Calculated properties

We ran r2SCAN on an O atom (bonded to 1 In, 2 Ga and 1 Zn; to 1 In, 1 Ga and 1 Zn without the defect; 3.25 Å from the defect) at interstitial H (charge -1; as a hydroxyl; nearest metals Ga at 2.5 Å, In at 2.7 Å, Zn at 3.0 Å, In at 3.4 Å and In at 3.5 Å) in amorphous InGaZnO4 (cooled at 270 K/ps) (remark: such values missed their lab check; a learned potential made the glass; it may ionize in a larger cell; metals trap two of the electrons, and in HSE06 such forms are almost never as stable as charge +1) and found that its electric quadrupole coupling constant C_Q of the O-17 nucleus is 4.56 MHz and its asymmetry parameter of the nuclear quadrupole interaction is 0.80.